DFT results

With r²SCAN, we obtain for an In atom (with a share of the trapped electrons; neighbours O at 2.16, 2.24, 2.26 and 2.27 Å; nearest metal In at 2.87 Å; 1.71 Å from the defect) at an O vacancy with one H 2.6 Å away (charge -1; as H on metal; the missing O was bonded to 3 In; the metals nearest to the vacant site are In at 1.7 Å, In at 1.8 Å, In at 2.3 Å, In at 3.1 Å and Ga at 3.4 Å) in amorphous In-Ga-Zn oxide (In:Ga:Zn = 2:1:1) (remark: not checked against measurements; a learned potential made the glass; it may ionize in a larger cell; metals trap two of the electrons, and in HSE06 such forms are almost never as stable as charge +1; without the cell's charged background, about 0.2 eV higher per unit of positive charge; with the core hole its sign may differ) an initial-state In 1s binding-energy shift (relative to its element's mean in the defect-free film) of 0.10 eV and an initial-state In 1s binding-energy shift (relative to the same atom without the defect) of 0.06 eV. With r²SCAN, we obtain for an In atom (bonded to 6 O; to 5 O without the defect; 3.87 Å from the defect) at interstitial H (charge -1; as H on metal; nearest metals Ga at 1.8 Å, In at 1.9 Å, In at 3.0 Å, In at 3.6 Å and In at 3.7 Å) in amorphous oxide of In and Ga in the atomic ratio 1:1 (remark: not checked against measurements; a learned potential made the glass; usually not the lowest form at this charge; includes a lasting rearrangement of the glass; without the cell's charged background, about 0.2 eV higher per unit of positive charge; with the core hole its sign may differ) an initial-state In 1s binding-energy shift (relative to its element's mean in the defect-free film) of -0.45 eV and an initial-state In 1s binding-energy shift (relative to the same atom without the defect) of -0.44 eV. Calculations on an In atom (neighbours O at 2.07, 2.09, 2.09 and 2.12 Å; nearest metal In at 3.21 Å; 2.21 Å from the defect) at an O vacancy (charge +2; the missing O was bonded to 3 In; nearest metals In at 2.2 Å, In at 2.4 Å, In at 2.7 Å, Zn at 2.9 Å and In at 3.4 Å) in amorphous In-Zn oxide (In:Zn = 5:1) with r²SCAN (remark: not checked against measurements; a learned potential made the glass; without the cell's charged background, about 0.2 eV higher per unit of positive charge; with the core hole its sign may differ) yield an initial-state In 1s binding-energy shift (relative to its element's mean in the defect-free film) of 0.93 eV and an initial-state In 1s binding-energy shift (relative to the same atom without the defect) of 0.87 eV. With r²SCAN, we obtain for an In atom (bonded to 6 O; to 5 O without the defect; 2.54 Å from the defect) at an O vacancy (charge +2; the missing O was bonded to 3 In; nearest metals In at 1.8 Å, In at 2.1 Å, In at 2.5 Å, In at 3.3 Å and Ga at 3.3 Å) in amorphous oxide of In and Ga in the atomic ratio 2:1 (remark: not checked against measurements; a learned potential made the glass; includes a lasting rearrangement of the glass; without the cell's charged background, about 0.2 eV higher per unit of positive charge; with the core hole its sign may differ) an initial-state In 1s binding-energy shift (relative to its element's mean in the defect-free film) of 0.14 eV and an initial-state In 1s binding-energy shift (relative to the same atom without the defect) of -0.18 eV. Calculations on an In atom (bonded to 6 O; 2.87 Å from the defect) at interstitial H (charge -1; as a hydroxyl; nearest metals Zn at 2.5 Å, In at 2.5 Å, Zn at 2.5 Å, In at 2.9 Å and Zn at 3.1 Å) in amorphous oxide of In and Zn in the atomic ratio 2:1 with r²SCAN (remark: not checked against measurements; a learned potential made the glass; it may ionize in a larger cell; metals trap two of the electrons, and in HSE06 such forms are almost never as stable as charge +1; without the cell's charged background, about 0.2 eV higher per unit of positive charge; with the core hole its sign may differ) yield an initial-state In 1s binding-energy shift (relative to its element's mean in the defect-free film) of -0.22 eV and an initial-state In 1s binding-energy shift (relative to the same atom without the defect) of 0.54 eV. With r²SCAN, we obtain for an In atom (bonded to 5 O; 2.87 Å from the defect) at an O vacancy holding two H (charge +2; as one H on metal and a hydroxyl; the missing O was bonded to 4 In; nearest metals In at 2.1 Å, In at 2.3 Å, In at 2.5 Å, In at 2.6 Å and Ga at 3.3 Å) in amorphous 4:1:1 indium-gallium-zinc oxide (remark: not checked against measurements; a learned potential made the glass; without the cell's charged background, about 0.2 eV higher per unit of positive charge; with the core hole its sign may differ) an initial-state In 1s binding-energy shift (relative to its element's mean in the defect-free film) of 0.16 eV and an initial-state In 1s binding-energy shift (relative to the same atom without the defect) of 0.59 eV. Calculations on an In atom (with a share of the trapped electrons; neighbours O at 2.12, 2.17, 2.19 and 2.29 Å; nearest metal In at 2.88 Å; 2.2 Å from the defect) at an O vacancy holding one H (charge -1; as H on metal; the missing O was bonded to 2 In and 1 Zn; nearest metals Zn at 1.9 Å, In at 2.1 Å, In at 2.2 Å, Zn at 2.6 Å and Zn at 2.9 Å) in amorphous In-Zn oxide (In:Zn = 1:3) with r²SCAN (remark: not checked against measurements; a learned potential made the glass; it may ionize in a larger cell; metals trap two of the electrons, and in HSE06 such forms are almost never as stable as charge +1; without the cell's charged background, about 0.2 eV higher per unit of positive charge; with the core hole its sign may differ) yield an initial-state In 1s binding-energy shift (relative to its element's mean in the defect-free film) of -0.03 eV and an initial-state In 1s binding-energy shift (relative to the same atom without the defect) of 0.28 eV. With r²SCAN, we obtain for an In atom (bonded to 4 O; to 6 O without the defect; 1.88 Å from the defect) at an O vacancy with one H 2.2 Å away (charge -1; as H on metal; the missing O was bonded to 2 In and 1 Zn; the metals nearest to the vacant site are Zn at 1.7 Å, In at 1.7 Å, In at 1.9 Å, Zn at 3.1 Å and Zn at 3.5 Å) in amorphous In-Zn oxide (In:Zn = 1:1) (remark: not checked against measurements; a learned potential made the glass; it may ionize in a larger cell; metals trap two of the electrons, and in HSE06 such forms are almost never as stable as charge +1; without the cell's charged background, about 0.2 eV higher per unit of positive charge; with the core hole its sign may differ) an initial-state In 1s binding-energy shift (relative to its element's mean in the defect-free film) of 0.33 eV and an initial-state In 1s binding-energy shift (relative to the same atom without the defect) of 0.53 eV. With r²SCAN, we obtain for an In atom (bonded to 5 O; 3.55 Å from the defect) at an O vacancy holding one H (charge +1; as H on metal; the missing O was bonded to 3 In and 1 Ga; nearest metals Ga at 1.9 Å, In at 2.3 Å, In at 2.5 Å, In at 2.8 Å and In at 3.5 Å) in amorphous 10:1:1 indium-gallium-zinc oxide (remark: not checked against measurements; a learned potential made the glass; without the cell's charged background, about 0.2 eV higher per unit of positive charge; with the core hole its sign may differ) an initial-state In 1s binding-energy shift (relative to its element's mean in the defect-free film) of 0.41 eV and an initial-state In 1s binding-energy shift (relative to the same atom without the defect) of 0.01 eV. With r²SCAN, we obtain for an In atom (bonded to 5 O; 3.64 Å from the defect) at an O vacancy (charge +2; the missing O was bonded to 2 In and 1 Ga; nearest metals Ga at 2.4 Å, In at 2.4 Å, In at 2.4 Å, Zn at 3.0 Å and In at 3.6 Å) in amorphous In-Ga-Zn oxide (In:Ga:Zn = 1:2:1) (remark: not checked against measurements; a learned potential made the glass; without the cell's charged background, about 0.2 eV higher per unit of positive charge; with the core hole its sign may differ) an initial-state In 1s binding-energy shift (relative to its element's mean in the defect-free film) of -0.05 eV and an initial-state In 1s binding-energy shift (relative to the same atom without the defect) of 0.11 eV. Calculations on an In atom (bonded to 6 O; 3.19 Å from the defect) at an O vacancy holding one H (charge -1; as H on metal; the missing O was bonded to 2 In and 1 Ga; nearest metals Ga at 1.6 Å, In at 1.7 Å, In at 2.4 Å, Zn at 3.3 Å and Zn at 3.7 Å) in amorphous In-Ga-Zn oxide (In:Ga:Zn = 5:1:6) with r²SCAN (remark: not checked against measurements; a learned potential made the glass; it may ionize in a larger cell; metals trap two of the electrons, and in HSE06 such forms are almost never as stable as charge +1; without the cell's charged background, about 0.2 eV higher per unit of positive charge; with the core hole its sign may differ) yield an initial-state In 1s binding-energy shift (relative to its element's mean in the defect-free film) of -0.28 eV and an initial-state In 1s binding-energy shift (relative to the same atom without the defect) of -0.04 eV. Calculations on an In atom (with a share of the trapped electrons; neighbours O at 2.08, 2.10 and 2.23 Å; nearest metal Zn at 2.66 Å; 1.57 Å from the defect) at an O vacancy with one H 3.5 Å away (charge -1; as H on metal; the missing O was bonded to 1 In and 3 Zn; the metals nearest to the vacant site are In at 1.6 Å, In at 1.8 Å, Zn at 2.0 Å, Zn at 3.6 Å and In at 3.9 Å) in amorphous phase of InGaZnO$_{4}$ (270 K/ps quench) with r²SCAN (remark: not checked against measurements; a learned potential made the glass; metals trap two of the electrons, and in HSE06 such forms are almost never as stable as charge +1; includes a lasting rearrangement of the glass; without the cell's charged background, about 0.2 eV higher per unit of positive charge; with the core hole its sign may differ) yield an initial-state In 1s binding-energy shift (relative to its element's mean in the defect-free film) of 0.93 eV and an initial-state In 1s binding-energy shift (relative to the same atom without the defect) of 0.83 eV. Calculations on an In atom (bonded to 5 O; to 6 O without the defect; 3.70 Å from the defect) at an O vacancy holding two H (charge +2; as one H on metal and a hydroxyl; the missing O was bonded to 1 In, 1 Ga and 1 Zn; nearest metals Zn at 1.9 Å, Ga at 1.9 Å, In at 2.3 Å, Ga at 3.3 Å and In at 3.7 Å) in amorphous 3:2:1 indium-gallium-zinc oxide with r²SCAN (remark: not checked against measurements; a learned potential made the glass; without the cell's charged background, about 0.2 eV higher per unit of positive charge; with the core hole its sign may differ) yield an initial-state In 1s binding-energy shift (relative to its element's mean in the defect-free film) of 0.01 eV and an initial-state In 1s binding-energy shift (relative to the same atom without the defect) of 0.10 eV. Calculations on an In atom (bonded to 5 O; 3.74 Å from the defect) at an O vacancy (charge +2; the missing O was bonded to 2 In, 1 Ga and 1 Zn; nearest metals In at 2.3 Å, In at 2.6 Å, Zn at 2.7 Å, Ga at 2.7 Å and In at 3.4 Å) in amorphous In-Ga-Zn oxide (In:Ga:Zn = 2:3:1) with r²SCAN (remark: not checked against measurements; a learned potential made the glass; without the cell's charged background, about 0.2 eV higher per unit of positive charge; with the core hole its sign may differ) yield an initial-state In 1s binding-energy shift (relative to its element's mean in the defect-free film) of -0.15 eV and an initial-state In 1s binding-energy shift (relative to the same atom without the defect) of -0.10 eV. Calculations on an In atom (bonded to 5 O; 3.99 Å from the defect) at an O vacancy (charge +2; the missing O was bonded to 2 Ga; nearest metals Ga at 1.9 Å, Ga at 2.7 Å, Ga at 2.8 Å, In at 2.8 Å and Ga at 3.1 Å) in amorphous In-Ga oxide (In:Ga = 1:2) with r²SCAN (remark: not checked against measurements; a learned potential made the glass; without the cell's charged background, about 0.2 eV higher per unit of positive charge; with the core hole its sign may differ) yield an initial-state In 1s binding-energy shift (relative to its element's mean in the defect-free film) of 0.39 eV and an initial-state In 1s binding-energy shift (relative to the same atom without the defect) of -0.04 eV. With r²SCAN, we obtain for an In atom (bonded to 6 O; 2.61 Å from the defect) at interstitial H (charge -1; as a hydroxyl; nearest metals In at 2.6 Å, In at 2.6 Å, In at 2.7 Å, In at 2.7 Å and In at 3.1 Å) in amorphous oxide of In and Ga in the atomic ratio 3:1 (remark: not checked against measurements; a learned potential made the glass; metals trap two of the electrons, and in HSE06 such forms are almost never as stable as charge +1; includes a lasting rearrangement of the glass; without the cell's charged background, about 0.2 eV higher per unit of positive charge; with the core hole its sign may differ) an initial-state In 1s binding-energy shift (relative to its element's mean in the defect-free film) of 0.05 eV and an initial-state In 1s binding-energy shift (relative to the same atom without the defect) of 0.20 eV. Calculations on an In atom (neighbours O at 2.05, 2.12, 2.14, 2.17, 2.23 and 2.63 Å; nearest metal In at 3.13 Å; 2.89 Å from the defect) at interstitial H (charge +1; as a hydroxyl; nearest metals In at 2.3 Å, In at 2.6 Å, In at 2.7 Å, In at 2.9 Å and In at 3.3 Å) in amorphous 3:1:1 indium-gallium-zinc oxide with r²SCAN (remark: not checked against measurements; a learned potential made the glass; includes a lasting rearrangement of the glass; without the cell's charged background, about 0.2 eV higher per unit of positive charge; with the core hole its sign may differ) yield an initial-state In 1s binding-energy shift (relative to its element's mean in the defect-free film) of -0.45 eV and an initial-state In 1s binding-energy shift (relative to the same atom without the defect) of -0.41 eV. Calculations on an In atom (bonded to 4 O and 1 H; to 5 O without the defect; 1.95 Å from the defect) at an O vacancy holding two H (charge +2; as one H on metal and a hydroxyl; the missing O was bonded to 2 In and 2 Zn; nearest metals Zn at 1.9 Å, In at 2.4 Å, Zn at 2.7 Å, In at 2.7 Å and Zn at 3.1 Å) in amorphous oxide of In and Zn in the atomic ratio 1:2 with r²SCAN (remark: not checked against measurements; a learned potential made the glass; without the cell's charged background, about 0.2 eV higher per unit of positive charge; with the core hole its sign may differ) yield an initial-state In 1s binding-energy shift (relative to its element's mean in the defect-free film) of 0.26 eV and an initial-state In 1s binding-energy shift (relative to the same atom without the defect) of 0.38 eV. Calculations on an In atom (bonded to 5 O; to 6 O without the defect; 2.62 Å from the defect) at an O vacancy with one H 2.4 Å away (charge -1; as H on metal; the missing O was bonded to 2 In, 1 Ga and 1 Zn; the metals nearest to the vacant site are In at 1.7 Å, Ga at 1.9 Å, Zn at 2.3 Å, In at 2.6 Å and Zn at 3.4 Å) in amorphous In-Ga-Zn oxide (In:Ga:Zn = 1:3:6) with r²SCAN (remark: not checked against measurements; a learned potential made the glass; it may ionize in a larger cell; metals trap two of the electrons, and in HSE06 such forms are almost never as stable as charge +1; without the cell's charged background, about 0.2 eV higher per unit of positive charge; with the core hole its sign may differ) yield an initial-state In 1s binding-energy shift (relative to its element's mean in the defect-free film) of -0.06 eV and an initial-state In 1s binding-energy shift (relative to the same atom without the defect) of 0.26 eV. Calculations on an In atom (bonded to 6 O; 3.93 Å from the defect) at an O vacancy (charge 0; the missing O was bonded to 1 Ga and 2 Zn; nearest metals Zn at 1.6 Å, Ga at 1.6 Å, Zn at 2.1 Å, Zn at 3.3 Å and Ga at 3.3 Å) in amorphous In-Ga-Zn oxide (In:Ga:Zn = 1:1:2) with r²SCAN (remark: not checked against measurements; a learned potential made the glass; includes a lasting rearrangement of the glass; with the core hole its sign may differ) yield an initial-state In 1s binding-energy shift (relative to its element's mean in the defect-free film) of -0.22 eV and an initial-state In 1s binding-energy shift (relative to the same atom without the defect) of -0.03 eV.